Simulation summary

Formula & Symmetry & System & Functional & Remark & Result \\
\hline
HfZr2MoC4 & P-1 & F at the C position (F_C) (next to 2 Hf, 1 Mo and 3 Zr), 1 in 16 & HSE06 hybrid DFT & - & N(E) within ~0.4 eV of EF 0.186 states/eV per atom \\
RhSn4(101) surface & P4/nbm & 8.5 Å film & MS0 & doubtful: it includes the strain energy of another functional's geometry & E_surf 0.77 J m-2 \\
SrRuIrGa2 & I-4m2 & (100) surface, 10.6 Å film & r2SCAN meta-GGA & - & mean NN distance 2.598 Å; slab thickness d between the centres of the outermost atoms 9.024 Å; shortest interatomic distance 2.400 Å \\
SrMnZrN3(010) surface & P2_1/m & 9.9 Å film & MACE-MPA-0 (machine-learned potential) & - & E_surf 1.25 J m-2 \\